Relaxed structures from a DFT study of In on Si's site next to Sb on Si's site in Si (Fd-3m)

They can include metastable forms and reference structures, such as a clean host or a free molecule. Learned potentials proposed many of the starting structures, and made any amorphous part.

A periodic cell (InSbSi254), relaxed in HSE06:
256
Lattice="-10.8781 10.8781 10.8781 10.8781 -10.8781 10.8781 10.8781 10.8781 -10.8781" pbc="T T T"
Si 9.518 9.52 -9.519
Si 10.886 8.168 -8.16
Si 8.158 10.877 -8.158
Si 9.531 6.815 -6.799
Si 6.8 14.952 -6.797
Si 5.44 5.444 -5.434
Si 8.154 8.16 -5.445
Si 13.596 8.157 -5.443
Si 8.158 13.594 -5.439
Si 5.442 16.299 -5.421
Si 9.521 4.081 -4.077
Si 6.798 6.804 -4.078
Si 12.236 6.797 -4.085
Si 4.078 9.518 -4.079
Si 9.505 9.522 -4.09
Si 6.782 12.238 -4.093
Si 4.075 14.946 -4.066
Si 4.078 4.12 -4.038
Si 13.592 5.404 -2.754
Si 5.44 2.725 -2.714
Si 8.156 5.439 -2.719
Si 2.719 5.467 -2.692
Si 5.438 8.161 -2.717
Si 10.86 8.155 -2.737
Si 2.72 10.878 -2.719
Si 8.134 10.879 -2.741
Si 5.437 13.591 -2.715
Si 2.718 16.295 -2.695
Si 4.079 1.362 -1.359
Si 14.957 1.358 -1.36
Si 1.36 4.079 -1.36
Si 6.799 4.081 -1.355
Si 12.236 4.073 -1.362
Si 14.965 6.745 -1.413
Si 9.513 6.799 -1.359
Si 1.361 9.518 -1.36
Si 6.796 9.52 -1.36
Si 12.204 9.532 -1.388
Si 4.078 12.234 -1.355
Si 9.483 12.239 -1.392
Si 6.794 14.959 -1.36
Si 4.077 17.676 -1.358
Si 1.357 20.396 -1.359
Si 9.531 1.359 -1.344
Si 4.079 6.816 -1.342
Si 1.36 14.944 -1.344
Si 13.501 8.029 -0.129
Si -0.001 0 0
Si 5.436 0 -0.001
Si 10.886 -0.002 0.009
Si 16.306 0 0.011
Si 2.719 2.72 0
Si 8.154 2.714 0.002
Si 13.596 2.716 -0.002
Si 0.003 5.436 0.001
Si 5.438 5.442 0.003
Si 10.86 5.421 -0.003
Si 16.317 5.426 0
Si 2.719 8.169 0.011
Si 8.157 8.161 0.003
Si 0.003 10.879 -0.002
Si 5.439 10.878 0.003
Si 10.83 10.892 -0.034
Si 2.721 13.59 0.009
Si 0.006 16.322 0.002
Si 4.074 -1.355 1.359
Si 9.518 -1.36 1.361
Si 14.952 -1.361 1.365
Si 1.364 1.355 1.358
Si 6.794 1.356 1.361
Si 12.24 1.359 1.364
Si 17.677 1.358 1.36
Si -1.339 4.058 1.358
Si 4.078 4.079 1.36
Si 9.505 4.068 1.364
Si 14.957 4.07 1.36
Si 1.361 6.798 1.36
Si 6.796 6.798 1.361
Si 12.204 6.77 1.374
Si -1.351 9.518 1.36
Si 4.08 9.523 1.365
Si 9.514 9.521 1.363
Si 1.36 12.235 1.364
Si 6.798 12.24 1.359
Si -1.349 14.97 1.364
Si 4.079 14.957 1.361
Si 1.363 17.681 1.361
Si 5.428 -2.709 2.72
Si 10.877 -2.72 2.719
Si 16.314 -2.72 2.72
Si 2.719 0 2.719
Si 8.158 0 2.719
Si 13.597 -0.001 2.72
Si 0.012 2.707 2.721
Si 5.429 2.711 2.718
Si 10.877 2.719 2.72
Si 16.319 2.716 2.721
Si -2.685 5.404 2.725
Si 2.72 5.439 2.72
Si 8.134 5.417 2.721
Si 13.598 5.429 2.719
Si 10.83 8.124 2.734
Si 0.003 8.157 2.721
Si 5.439 8.161 2.72
Si -2.71 10.877 2.719
Si 2.72 10.878 2.72
Si 8.155 10.881 2.722
Si 0 13.598 2.72
Si 5.439 13.598 2.72
Si -2.698 16.342 2.721
Si 2.719 16.317 2.719
Si 4.079 -4.08 4.078
Si 9.518 -4.08 4.079
Si 14.958 -4.079 4.082
Si 1.362 -1.355 4.079
Si 6.799 -1.36 4.078
Si 12.243 -1.362 4.074
Si 17.672 -1.359 4.075
Si -1.36 1.358 4.079
Si 4.074 1.357 4.079
Si 9.519 1.359 4.078
Si 14.953 1.359 4.077
Si 1.361 4.079 4.079
Si 6.782 4.066 4.079
Si 12.233 4.077 4.084
Si -1.354 6.797 4.081
Si 4.078 6.803 4.075
Si 9.483 6.766 4.08
Si 14.943 6.77 4.113
Si -4.051 9.532 4.113
Si 1.36 9.523 4.077
Si 6.798 9.518 4.082
Si -1.358 12.242 4.084
Si 4.081 12.233 4.074
Si -4.047 14.992 4.08
Si 1.36 14.957 4.078
Si 12.108 9.391 4.209
Si 8.161 -2.719 5.436
Si 13.597 -2.72 5.44
Si -0.001 0 5.438
Si 5.441 0.001 5.435
Si 10.89 0.002 5.427
Si 16.308 -0.002 5.431
Si 2.719 2.72 5.438
Si 8.158 2.72 5.436
Si 13.597 2.719 5.44
Si 0.003 5.439 5.439
Si 5.437 5.444 5.433
Si 10.874 5.437 5.443
Si 2.721 8.168 5.431
Si 8.153 8.157 5.444
Si 0 10.878 5.44
Si 5.439 10.878 5.44
Si -2.718 13.602 5.443
Si 2.718 13.585 5.427
Si 0 16.317 5.436
Si 5.438 16.314 5.436
Si 13.583 8.124 5.487
Si -2.702 8.155 5.457
Si -5.405 10.892 5.487
Si 10.829 10.859 5.488
Si 6.802 -4.083 6.793
Si 12.238 -4.08 6.799
Si 4.079 -1.36 6.79
Si 9.539 -1.361 6.778
Si 1.355 1.364 6.797
Si 6.8 1.361 6.793
Si 12.239 1.359 6.798
Si -1.362 4.081 6.796
Si 4.075 4.092 6.788
Si 9.516 4.076 6.801
Si -4.08 6.799 6.804
Si 1.36 6.815 6.785
Si 6.793 6.799 6.8
Si 12.237 6.766 6.834
Si -6.802 9.521 6.803
Si -1.349 9.522 6.812
Si 4.079 9.52 6.799
Si 9.477 9.52 6.84
Si -4.047 12.239 6.834
Si 1.36 12.236 6.798
Si 6.799 12.237 6.799
Si 4.081 14.936 6.778
Si 5.439 -2.72 8.146
Si 2.72 -0.001 8.148
Si 8.193 0.005 8.124
Si 5.442 2.737 8.141
Si 2.718 5.464 8.137
Si 8.161 -5.442 8.156
Si 10.881 -2.719 8.156
Si -0.005 2.724 8.157
Si 10.881 2.72 8.159
Si -2.72 5.439 8.161
Si 8.158 5.442 8.159
Si -5.442 8.161 8.16
Si 0.006 8.16 8.163
Si 5.436 8.16 8.161
Si 10.873 8.157 8.164
Si -8.161 10.88 8.162
Si -2.698 10.879 8.183
Si 2.719 10.877 8.159
Si 8.13 10.878 8.187
Si -0.001 13.594 8.159
Si 5.438 13.594 8.156
Si 9.518 -9.519 9.518
Si 6.802 -6.804 9.515
Si 9.523 -4.083 9.515
Si 6.852 -1.368 9.465
Si 4.065 1.393 9.49
Si 9.524 1.361 9.517
Si 1.359 4.114 9.486
Si 6.798 4.084 9.519
Si -1.362 6.804 9.519
Si 4.077 6.801 9.518
Si 9.516 6.799 9.524
Si -4.079 9.52 9.521
Si 1.363 9.519 9.523
Si 6.781 9.518 9.536
Si 5.569 0.097 10.748
Si 2.705 2.767 10.844
Si 8.161 -8.162 10.879
Si 8.171 -2.72 10.878
Si -2.725 2.725 10.877
Si 8.176 2.737 10.875
Si -5.442 5.442 10.879
Si -0.005 5.444 10.877
Si 5.436 5.441 10.881
Si -8.159 8.161 10.878
Si -2.723 8.161 10.879
Si 2.719 8.158 10.881
Si 8.155 8.16 10.881
Si 1.23 1.489 12.111
Si 6.852 -4.133 12.23
Sb 4.133 -1.413 12.184
Si -1.401 4.12 12.239
Si 4.076 4.083 12.241
Si -4.097 6.816 12.238
Si 1.357 6.799 12.237
Si 6.799 6.801 12.239
Si 6.827 1.393 12.252
Si -0.049 2.768 13.579
Si 5.473 2.767 13.612
Si 2.717 5.442 13.6
Si -2.748 5.467 13.598
Si 5.568 -2.849 13.695
In 2.553 0.166 13.763
Si -1.354 1.356 14.954
Si -4.079 4.079 14.957
Si 1.363 4.073 14.954
Si 4.205 1.489 15.087
Si -2.716 2.716 16.314
Si 0.003 5.435 16.314
Si 2.738 2.768 16.366
Si 1.363 1.356 17.671
Si -1.357 4.076 17.674
Si 0.003 2.716 19.033

A periodic cell (InSbSi254), relaxed in DD-r2SCAN (8.5% exact exchange):
256
Lattice="-10.8755 10.8755 10.8755 10.8755 -10.8755 10.8755 10.8755 10.8755 -10.8755" pbc="T T T"
Si 9.515 9.517 -9.516
Si 10.882 8.165 -8.158
Si 8.156 10.874 -8.157
Si 9.528 6.812 -6.797
Si 6.798 14.947 -6.796
Si 5.439 5.443 -5.433
Si 8.151 8.158 -5.444
Si 13.592 8.154 -5.441
Si 8.156 13.59 -5.438
Si 5.44 16.295 -5.42
Si 9.518 4.08 -4.076
Si 6.796 6.802 -4.077
Si 12.233 6.795 -4.084
Si 4.076 9.515 -4.078
Si 9.503 9.519 -4.089
Si 6.781 12.234 -4.091
Si 4.074 14.943 -4.065
Si 4.076 4.119 -4.037
Si 13.589 5.403 -2.753
Si 5.439 2.724 -2.713
Si 8.153 5.437 -2.719
Si 2.718 5.465 -2.691
Si 5.436 8.159 -2.716
Si 10.857 8.153 -2.737
Si 2.719 10.875 -2.719
Si 8.132 10.876 -2.74
Si 5.435 13.588 -2.714
Si 2.717 16.292 -2.695
Si 4.078 1.361 -1.359
Si 20.391 1.358 -1.36
Si 1.359 4.078 -1.36
Si 6.796 4.079 -1.354
Si 12.233 4.072 -1.361
Si 17.676 4.072 -1.363
Si 14.961 6.744 -1.412
Si 9.51 6.797 -1.359
Si 1.36 9.516 -1.36
Si 6.794 9.517 -1.36
Si 12.201 9.529 -1.388
Si 4.077 12.23 -1.355
Si 9.481 12.235 -1.391
Si 6.791 14.955 -1.359
Si 4.076 17.672 -1.357
Si 9.528 1.359 -1.344
Si 4.078 6.814 -1.342
Si 1.359 14.94 -1.344
Si 13.497 8.028 -0.129
Si -0.001 -0.001 0
Si 5.435 0 -0.001
Si 10.883 -0.002 0.009
Si 16.302 0 0.011
Si 2.718 2.719 0
Si 8.151 2.713 0.002
Si 13.592 2.715 -0.002
Si 0.003 5.434 0.001
Si 5.436 5.44 0.003
Si 10.857 5.419 -0.003
Si 16.313 5.425 -0.001
Si 2.718 8.167 0.011
Si 8.154 8.159 0.002
Si 0.003 10.876 -0.002
Si 5.438 10.875 0.003
Si 10.828 10.889 -0.034
Si 2.72 13.586 0.009
Si 0.005 16.318 0.002
Si 4.073 -1.355 1.358
Si 9.515 -1.36 1.361
Si 14.948 -1.361 1.364
Si 1.364 1.354 1.357
Si 6.792 1.355 1.36
Si 12.237 1.359 1.364
Si 17.672 1.357 1.36
Si -1.339 4.057 1.358
Si 4.076 4.078 1.359
Si 9.503 4.067 1.363
Si 14.953 4.069 1.359
Si 1.36 6.796 1.36
Si 6.794 6.796 1.361
Si 12.201 6.768 1.373
Si -1.351 9.515 1.359
Si 4.079 9.52 1.364
Si 9.511 9.519 1.362
Si 1.359 12.232 1.364
Si 6.796 12.237 1.359
Si -1.349 14.966 1.363
Si 4.078 14.953 1.361
Si 1.363 17.677 1.36
Si 5.427 -2.709 2.719
Si 10.874 -2.72 2.719
Si 16.31 -2.72 2.719
Si 2.718 0 2.718
Si 8.156 0 2.718
Si 13.594 -0.001 2.719
Si 0.011 2.706 2.721
Si 5.428 2.711 2.717
Si 10.874 2.718 2.719
Si 16.314 2.715 2.72
Si -2.685 5.403 2.724
Si 2.719 5.437 2.719
Si 8.132 5.416 2.72
Si 13.595 5.427 2.718
Si 10.828 8.122 2.733
Si 0.003 8.154 2.72
Si 5.438 8.159 2.719
Si -2.71 10.874 2.718
Si 2.719 10.875 2.719
Si 8.153 10.878 2.721
Si 0 13.595 2.719
Si 5.437 13.595 2.719
Si -2.699 16.337 2.72
Si 2.718 16.313 2.718
Si 9.515 -4.079 4.078
Si 14.954 -4.078 4.08
Si 1.361 -1.356 4.078
Si 6.797 -1.36 4.077
Si 12.239 -1.362 4.073
Si 17.668 -1.359 4.074
Si -1.359 1.357 4.078
Si 4.073 1.356 4.078
Si 9.516 1.358 4.077
Si 14.949 1.358 4.076
Si 1.36 4.077 4.078
Si 6.781 4.065 4.078
Si 12.23 4.076 4.083
Si -1.354 6.795 4.08
Si 4.077 6.801 4.074
Si 9.481 6.765 4.079
Si 14.94 6.768 4.112
Si -4.051 9.529 4.112
Si 1.359 9.52 4.076
Si 6.796 9.515 4.08
Si -1.358 12.239 4.083
Si 4.08 12.23 4.074
Si -4.048 14.987 4.079
Si 1.359 14.953 4.077
Si 12.105 9.39 4.207
Si 8.159 -2.718 5.434
Si 13.594 -2.72 5.438
Si -0.001 -0.001 5.437
Si 5.439 0.001 5.434
Si 10.887 0.001 5.426
Si 16.304 -0.002 5.43
Si 2.718 2.719 5.437
Si 8.156 2.719 5.434
Si 13.594 2.718 5.439
Si 0.003 5.437 5.438
Si 5.435 5.442 5.432
Si 10.871 5.435 5.442
Si 2.72 8.165 5.43
Si 8.15 8.155 5.443
Si 0 10.875 5.438
Si 5.437 10.875 5.438
Si -2.717 13.598 5.442
Si 2.717 13.582 5.426
Si -0.001 16.313 5.434
Si 5.436 16.31 5.434
Si 13.58 8.122 5.484
Si -2.701 8.153 5.456
Si -5.405 10.889 5.484
Si 10.827 10.857 5.486
Si 6.8 -4.083 6.792
Si 12.235 -4.079 6.797
Si 4.078 -1.36 6.789
Si 9.536 -1.361 6.777
Si 1.354 1.363 6.795
Si 6.799 1.361 6.791
Si 12.236 1.358 6.797
Si -1.362 4.08 6.794
Si 4.074 4.091 6.787
Si 9.513 4.075 6.799
Si -4.08 6.797 6.803
Si 1.359 6.813 6.784
Si 6.791 6.797 6.799
Si 12.234 6.765 6.831
Si -6.801 9.519 6.801
Si -1.349 9.519 6.81
Si 4.078 9.517 6.797
Si 9.475 9.517 6.838
Si -4.047 12.235 6.831
Si 1.359 12.233 6.797
Si 6.797 12.234 6.797
Si 4.079 14.933 6.777
Si 5.438 -2.72 8.144
Si 2.719 -0.001 8.147
Si 8.19 0.005 8.122
Si 5.44 2.736 8.139
Si 2.717 5.461 8.136
Si 8.158 -5.441 8.154
Si 10.878 -2.719 8.154
Si -0.005 2.723 8.154
Si 10.878 2.719 8.157
Si -2.72 5.437 8.159
Si 8.156 5.44 8.157
Si -5.441 8.158 8.158
Si 0.005 8.158 8.161
Si 5.434 8.158 8.16
Si 10.87 8.155 8.162
Si -8.16 10.877 8.16
Si -2.699 10.876 8.181
Si 2.718 10.874 8.157
Si 8.128 10.875 8.184
Si -0.001 13.59 8.157
Si 5.436 13.59 8.154
Si 9.521 -4.083 9.512
Si 6.849 -1.368 9.463
Si 4.064 1.392 9.488
Si 9.521 1.361 9.514
Si 1.358 4.112 9.484
Si 6.796 4.083 9.517
Si -1.362 6.802 9.516
Si 4.076 6.799 9.516
Si 9.514 6.797 9.521
Si -4.079 9.517 9.518
Si 1.363 9.516 9.521
Si 6.779 9.515 9.533
Si 12.232 9.515 9.517
Si 4.077 12.233 9.516
Si 5.566 0.096 10.747
Si 2.704 2.765 10.842
Si 8.159 -8.161 10.876
Si 8.169 -2.72 10.875
Si -2.725 2.724 10.874
Si 8.174 2.736 10.872
Si -5.441 5.44 10.877
Si -0.006 5.443 10.874
Si 5.435 5.439 10.878
Si -8.157 8.159 10.875
Si -2.722 8.159 10.877
Si 2.718 8.156 10.878
Si 8.153 8.158 10.878
Si 1.23 1.487 12.11
Si 6.85 -4.132 12.227
Sb 4.128 -1.41 12.185
Si 6.825 1.392 12.248
Si -1.401 4.119 12.237
Si 4.075 4.082 12.238
Si -4.096 6.814 12.235
Si 1.356 6.797 12.235
Si 6.797 6.799 12.236
Si -0.049 2.767 13.576
Si 5.471 2.765 13.608
Si 2.716 5.441 13.597
Si -2.747 5.465 13.595
Si 5.567 -2.849 13.691
In 2.55 0.168 13.763
Si -1.354 1.356 14.951
Si -4.079 4.078 14.953
Si 1.362 4.072 14.951
Si -6.798 6.796 14.952
Si 4.203 1.487 15.082
Si -2.716 2.715 16.31
Si 0.003 5.434 16.31
Si 2.737 2.767 16.362
Si 1.362 1.356 17.667
Si -1.357 4.075 17.67
Si 0.003 2.715 19.029

A periodic cell (InSbSi254), relaxed in r2SCAN:
256
Lattice="-10.8885 10.8885 10.8885 10.8885 -10.8885 10.8885 10.8885 10.8885 -10.8885" pbc="T T T"
Si 9.527 9.528 -9.528
Si 10.896 8.175 -8.168
Si 8.166 10.887 -8.166
Si 9.54 6.821 -6.806
Si 6.807 14.965 -6.804
Si 8.161 8.168 -5.45
Si 5.445 5.449 -5.439
Si 13.609 8.164 -5.448
Si 8.166 13.606 -5.444
Si 5.447 16.314 -5.426
Si 9.53 4.085 -4.081
Si 6.804 6.81 -4.082
Si 12.247 6.803 -4.089
Si 9.514 9.531 -4.094
Si 6.789 12.249 -4.096
Si 4.079 14.96 -4.07
Si 4.081 4.124 -4.042
Si 13.605 5.409 -2.757
Si 5.445 2.727 -2.717
Si 8.163 5.444 -2.722
Si 2.721 5.472 -2.694
Si 5.442 8.169 -2.719
Si 10.87 8.162 -2.74
Si 2.722 10.888 -2.722
Si 8.141 10.889 -2.743
Si 5.442 13.604 -2.717
Si 2.72 16.311 -2.698
Si 4.083 1.363 -1.361
Si 20.415 1.36 -1.362
Si 1.361 4.083 -1.362
Si 6.805 4.084 -1.356
Si 12.247 4.077 -1.363
Si 17.697 4.077 -1.365
Si 9.521 6.805 -1.361
Si 14.979 6.752 -1.414
Si 1.362 9.527 -1.361
Si 6.802 9.528 -1.361
Si 12.216 9.54 -1.39
Si 4.082 12.245 -1.357
Si 9.492 12.25 -1.393
Si 6.8 14.973 -1.361
Si 4.081 17.693 -1.359
Si 9.54 1.36 -1.345
Si 4.083 6.822 -1.343
Si 1.361 14.958 -1.345
Si 13.512 8.036 -0.13
Si -0.001 -0.001 0
Si 5.441 -0.001 -0.001
Si 10.896 -0.002 0.009
Si 16.321 0 0.011
Si 2.721 2.722 0
Si 8.161 2.716 0.002
Si 13.609 2.718 -0.002
Si 0.003 5.441 0.001
Si 5.442 5.447 0.003
Si 10.87 5.426 -0.003
Si 16.333 5.431 -0.001
Si 2.721 8.177 0.011
Si 8.164 8.168 0.002
Si 0.003 10.889 -0.002
Si 5.444 10.888 0.003
Si 10.841 10.902 -0.034
Si 2.723 13.602 0.009
Si 0.005 16.337 0.002
Si 4.078 -1.357 1.36
Si 9.527 -1.362 1.362
Si 14.966 -1.363 1.366
Si 1.365 1.356 1.359
Si 6.8 1.357 1.362
Si 12.252 1.36 1.366
Si 17.693 1.359 1.361
Si -1.341 4.062 1.36
Si 4.081 4.083 1.361
Si 9.514 4.072 1.365
Si 14.971 4.074 1.361
Si 1.362 6.804 1.361
Si 6.802 6.804 1.363
Si 12.215 6.776 1.374
Si -1.353 9.527 1.361
Si 4.084 9.532 1.366
Si 9.523 9.53 1.364
Si 1.361 12.246 1.366
Si 6.804 12.251 1.361
Si -1.351 14.984 1.365
Si 4.083 14.971 1.362
Si 1.364 17.698 1.362
Si 5.433 -2.712 2.722
Si 10.887 -2.723 2.722
Si 16.33 -2.723 2.722
Si 2.721 0 2.722
Si 8.166 0 2.721
Si 13.61 -0.001 2.722
Si 0.012 2.709 2.724
Si 5.434 2.714 2.721
Si 10.887 2.721 2.722
Si 16.334 2.718 2.724
Si -2.688 5.409 2.727
Si 2.722 5.444 2.722
Si 8.141 5.423 2.724
Si 13.611 5.434 2.721
Si 10.841 8.132 2.736
Si 0.003 8.164 2.723
Si 5.444 8.168 2.722
Si -2.713 10.887 2.721
Si 2.722 10.888 2.722
Si 8.162 10.891 2.724
Si 0 13.611 2.722
Si 5.444 13.611 2.722
Si 2.721 16.332 2.721
Si -2.702 16.357 2.724
Si 9.526 -4.084 4.082
Si 14.971 -4.083 4.085
Si 1.363 -1.357 4.083
Si 6.805 -1.361 4.082
Si 12.254 -1.364 4.078
Si 17.689 -1.361 4.079
Si -1.361 1.359 4.082
Si 4.078 1.358 4.083
Si 9.527 1.36 4.082
Si 14.966 1.36 4.08
Si 1.362 4.082 4.082
Si 6.789 4.07 4.083
Si 12.245 4.081 4.088
Si -1.356 6.803 4.085
Si 4.082 6.809 4.079
Si 9.492 6.773 4.084
Si 14.958 6.776 4.117
Si -4.055 9.54 4.117
Si 1.361 9.531 4.08
Si 6.804 9.527 4.085
Si 4.084 12.244 4.078
Si -1.36 12.253 4.088
Si -4.052 15.005 4.084
Si 1.361 14.97 4.082
Si 12.119 9.4 4.213
Si 8.169 -2.722 5.441
Si 13.61 -2.723 5.445
Si -0.001 -0.001 5.443
Si 5.445 0.001 5.441
Si 10.9 0.001 5.432
Si 16.323 -0.002 5.436
Si 2.722 2.722 5.443
Si 8.166 2.722 5.441
Si 13.61 2.721 5.445
Si 0.003 5.444 5.444
Si 5.442 5.449 5.438
Si 10.884 5.442 5.448
Si 2.723 8.175 5.436
Si 8.16 8.164 5.449
Si 0 10.888 5.445
Si 5.444 10.888 5.445
Si -2.721 13.614 5.448
Si 2.72 13.598 5.432
Si -0.001 16.332 5.441
Si 5.443 16.329 5.441
Si 13.596 8.132 5.491
Si -2.704 8.163 5.463
Si -5.411 10.901 5.491
Si 10.839 10.87 5.493
Si 6.808 -4.088 6.8
Si 12.25 -4.084 6.806
Si 4.083 -1.362 6.797
Si 9.548 -1.363 6.785
Si 14.97 -1.362 6.805
Si 1.356 1.365 6.803
Si 6.807 1.362 6.799
Si 12.25 1.36 6.805
Si -1.364 4.085 6.802
Si 4.079 4.096 6.794
Si 9.525 4.08 6.807
Si -4.084 6.805 6.811
Si 1.361 6.821 6.792
Si 6.8 6.805 6.807
Si 12.248 6.773 6.84
Si -6.809 9.53 6.809
Si -1.351 9.531 6.819
Si 4.083 9.528 6.805
Si 9.486 9.529 6.847
Si -4.052 12.25 6.839
Si 1.361 12.247 6.805
Si 6.805 12.248 6.806
Si 4.084 14.95 6.785
Si 8.2 0.005 8.132
Si 5.447 2.74 8.148
Si 2.72 5.468 8.145
Si 8.168 -5.447 8.164
Si 5.444 -2.723 8.154
Si 10.891 -2.722 8.163
Si 2.722 -0.001 8.156
Si -0.005 2.726 8.164
Si 10.891 2.722 8.167
Si -2.723 5.444 8.169
Si 8.166 5.447 8.166
Si -5.447 8.168 8.168
Si 0.006 8.168 8.171
Si 5.441 8.167 8.169
Si 10.883 8.164 8.172
Si -8.169 10.89 8.17
Si -2.702 10.889 8.191
Si 2.721 10.887 8.166
Si 8.138 10.888 8.194
Si -0.001 13.607 8.167
Si 5.443 13.607 8.163
Si 9.532 -4.088 9.524
Si 6.858 -1.369 9.474
Si 4.069 1.394 9.499
Si 9.533 1.362 9.525
Si 1.36 4.117 9.496
Si 6.804 4.088 9.528
Si -1.363 6.81 9.528
Si 4.081 6.807 9.527
Si 9.525 6.805 9.532
Si -4.083 9.528 9.53
Si 1.365 9.528 9.532
Si 6.787 9.527 9.545
Si 12.247 9.526 9.528
Si 4.082 12.248 9.527
Si 5.573 0.097 10.758
Si 8.169 -8.17 10.889
Si 8.178 -2.723 10.888
Si -2.728 2.727 10.887
Si 8.184 2.74 10.885
Si 2.708 2.768 10.854
Si -5.448 5.447 10.89
Si -0.006 5.449 10.887
Si 5.441 5.446 10.891
Si -8.167 8.168 10.888
Si -2.726 8.169 10.89
Si 2.722 8.165 10.891
Si 8.163 8.167 10.891
Si 1.231 1.49 12.123
Si 6.858 -4.137 12.242
Sb 4.131 -1.41 12.201
Si -4.101 6.822 12.249
Si 1.358 6.805 12.249
Si 6.833 1.394 12.263
Si -1.403 4.124 12.251
Si 4.079 4.087 12.252
Si 6.805 6.807 12.251
Si -0.049 2.77 13.592
Si 5.477 2.768 13.624
Si 2.719 5.447 13.613
Si -2.751 5.472 13.611
Si 5.574 -2.853 13.709
In 2.549 0.171 13.783
Si -1.356 1.357 14.968
Si -4.083 4.083 14.971
Si 1.364 4.077 14.968
Si -6.806 6.805 14.97
Si 4.209 1.49 15.102
Si -2.719 2.718 16.329
Si 0.003 5.44 16.329
Si 2.74 2.771 16.382
Si 1.364 1.357 17.688
Si -1.359 4.08 17.691
Si 0.003 2.718 19.051
